Calculated properties

Calculations on orthorhombic Ga3InPSb3 [No. 25] with PET-MAD-S 1.6 (machine-learned potential) yield an E_f of -0.23 eV/atom. Calculations on trigonal AsGa4N2P [No. 156] (P3m1 order with 10% unlike pairs) with hybrid DFT (HSE06) (remark: doubtful: it includes the strain energy of another functional's geometry) yield an E_f of -0.21 eV/atom. Calculations on trigonal Sb2Sn2Te5 [No. 164] with vdW-DF2 yield an E_f of -0.23 eV/atom. With PET-OMAD-S (machine-learned potential), we obtain for TlMgSbBr6 [P312] an E_f of -1.07 eV/atom.